{"formula": "Bi2Cl3FeO7Se2", "sg": "P21/m, monoclinic", "xc": "r2SCAN+U+rVV10", "closest Se–O contact distance [Å]": 1.67, "closest Fe–O contact distance [Å]": 1.98, "closest Bi–O contact distance [Å]": 2.28, "closest Bi–Cl contact distance [Å]": 2.63}